With HSE06 hybrid DFT, we obtain for CaPbSn2O6 (#38) a computed widest gap near the Fermi level of 3.207 eV and a computed gap between filled and empty levels of 3.207 eV.
Calculations on the (100) surface of EuIr2Si2 (I4/mmm) (8.1 Å film) with HSE06 hybrid DFT (remark: doubtful: it includes the strain energy of another functional's geometry) yield a surface energy of 1.9 J/m2.
Calculations on the (10-10) surface of MgPb2Se3 (P-3m1) (10.8 Å film) with HSE06 hybrid DFT yield an ionization energy of 4.8 eV.
With LDA+SOC, we obtain for an isolated sheet of RhTeBr (#156) (2 ML) (remark: doubtful) an ionization energy of 4.7 eV.
With HSE06 hybrid DFT, we obtain for Sr3CaSc2Ag8Ge6 (#42) (remark: doubtful: it includes the strain energy of another functional's geometry) an energy of formation of -0.3 eV/atom.
With HSE06+D3(BJ), we obtain for an isolated sheet of scandium oxybromide (#59) (2 ML) a computed band gap of 4.8 eV.
Calculations on a substitutional Ta impurity at the Ca site in calcium tungsten oxide (#15) (1 in every 4 substituted) with SOGGA (remark: doubtful) yield a substitution energy of 4.5 eV.
With SCAN, we obtain for the neutral Fr vacancy in FrLiWO4 (#82) (28-atom supercell) a computed widest gap near the Fermi level of 5.096 eV and a computed gap between filled and empty levels of 0.000 eV.
With HSE06 hybrid DFT, we obtain for a substitutional Ge impurity at the Sb site in PtSbSe (#156) (1 in every 9 substituted) a substitution energy of 0.6 eV.
Calculations on Sr2AsCl (#166) with HSE06 hybrid DFT yield a volume of 32 Å³/atom.
With r2SCAN meta-GGA, we obtain for a substitutional Sn impurity at the Pb site in BaCaPb (#62) (1 in every 8 substituted) a substitution energy of -0.1 eV.
With BEEF-vdW, we obtain for the VRh(100) surface (#65) (14.4 Å thick) a computed band gap of 0.0 eV.
With SevenNet-l3i5 (machine-learned potential), we obtain for V3Cr4 (#160) a volume of 12 Å³/atom.
With MEAM (force field), we obtain for the MnFe7(010) surface (#65) (3.9 Å thick) a surface energy of 2.2 J/m2.
Calculations on a neutral In-on-Sb antisite defect in In2B2As3Sb (#8) (48-atom supercell) with DFT (PBEsol) yield a density of states within about 0.4 eV of the Fermi level of 0.181 states/eV per atom.
Calculations on Cu substituting for Rh (site 1 of 2) in NbRh (Pmma) (1 in 12) with DFT-LDA yield a density of states within about 0.4 eV of the Fermi level of 0.886 states/eV per atom.